Simulation summary

Within DFT-LDA, rhombohedral ordered Cd<sub>0.5</sub>Zn<sub>0.5</sub>Se<sub>0.5</sub>Te<sub>0.5</sub> (space group #160) is found to have a ΔE<sub>f</sub> of -0.42 eV per atom.